Calculated properties

Experimentally, GaMn3 (cubic D0_3, Fm-3m) has a saturation moment per atom of 0.133 μB (film, 300 K, on V-buffered MgO, possible atomic disorder). cubic GaMn<sub>3</sub> [#225] (FM) was studied in DFT (LDA), where its magnetic moment equals 0.0 μ_B/atom. Within rev-vdW-DF2, nickelous chloride [#225] (P = 3 GPa) is found to have a magnetic moment of 0.7 μ_B/atom. Within vdW-DF, NiCoFe<sub>2</sub>B<sub>4</sub> [#6] (under biaxial strain of -2% in the (001) plane) is found to have a magnetic moment of 0.2 μ_B/atom. Within PBE+U, Sr4IrMnO8 [P4/mmm] is found to have a magnetic moment of 0.3 μ_B/atom. Experiment gives Ni3Al (L12, Pm-3m) at ambient pressure a saturation moment per atom of 0.0575 μB. Within DFT-PBEsol, L12 trinickel aluminide (P = 8 GPa) is found to have a magnetic moment of 0.2 μ_B/atom. In the lab, unstrained MnP (MnP type, Pnma) shows a saturation moment per atom of 0.65 μB (saturation magnetisation). orthorhombic manganese monophosphide [#62] (-1.5% uniaxial strain parallel to [010]) was studied in DFT-PBE, where its magnetic moment equals 0.7 μ_B/atom. Within DFT-PBE, Co<sub>3</sub>Fe<sub>13</sub> [#123] (under biaxial strain of +1.5% in the (001) plane) is found to have a magnetic moment of 2.4 μ_B/atom. Fe3ZnC [Pm-3m] (+1.6% biaxial strain in the (001) plane, other dimensions held) was studied in DFT-PBE, where its magnetic moment equals 0.8 μ_B/atom. Within DFT-PBE, Ti3Co3Si2Ge [P-6] (+2% biaxial strain in the (0001) plane, other dimensions held) is found to have a magnetic moment of 0.1 μ_B/atom. Within DFT-PBEsol, rutile vanadium(IV) oxide (+1.2% uniaxial strain parallel to [001]) is found to have a magnetic moment of 0.3 μ_B/atom. Co<sub>3</sub>CaK<sub>4</sub>F<sub>12</sub> [#2] was studied in PBE+U, where its magnetic moment equals 0.5 μ_B/atom. Within DFT-PBE, LuNi5 [P6/mmm] (+2% uniaxial strain along [1-100]) is found to have a magnetic moment of 0.3 μ_B/atom. Within PBE+U, CoFeCs<sub>6</sub>O<sub>5</sub> [#8] is found to have a magnetic moment of 0.1 μ_B/atom. Within DFT-PBEsol, CaMnAsBi [#139] (under biaxial strain of +3% in the (001) plane) is found to have a magnetic moment of 0.0 μ_B/atom. Os<sub>4</sub>VHf [#194] was studied in DFT-PBE, where its magnetic moment equals 0.0 μ_B/atom. Within LAK, BiVO4 [P-4m2] (on the lattice of BiNbO4) is found to have a magnetic moment of 0.0 μ_B/atom. Within DFT-PBE, Eu2HgIn [Fm-3m] is found to have a magnetic moment of 3.5 μ_B/atom. Within DFT (LDA), Ni<sub>6</sub>PtFe [#25] (under biaxial strain of +0.5% in the (001) plane) is found to have a magnetic moment of 0.8 μ_B/atom. SbVS<sub>4</sub> [#187] was studied in r2SCAN+rVV10, where its magnetic moment equals 0.2 μ_B/atom. ordered MnS<sub>0.5</sub>Te<sub>0.5</sub> [#6] (uniaxially strained by +1.5% along [100], zero transverse strain) was studied in DFT-HSE06, where its magnetic moment equals 0.0 μ_B/atom. Ti<sub>4</sub>Fe<sub>4</sub>Si<sub>7</sub> [#139] was studied in DFT-PBE, where its magnetic moment equals 0.1 μ_B/atom. CaNi2SnO6 [Amm2] was studied in DFT-r2SCAN, where its magnetic moment equals 0.2 μ_B/atom. As measured, Ni (fcc, Fm-3m) at ambient pressure has a saturation moment per atom of 0.61 μB (298 K). hcp nickel (P = 4.5 GPa) was studied in DFT-r2SCAN, where its magnetic moment equals 0.7 μ_B/atom. Ni<sub>3</sub>Pd<sub>3</sub>FeMn [#115] (under biaxial strain of +2% in the (001) plane) was studied in DFT-r2SCAN, where its magnetic moment equals 1.3 μ_B/atom.